DFT results

Compound  Space group  System  Method  Calculated E$_{g}$ (direct) [eV]
RbBrF$_{2}$  No. 166  on the lattice of CsBrF2  vdW-DF-cx  2.836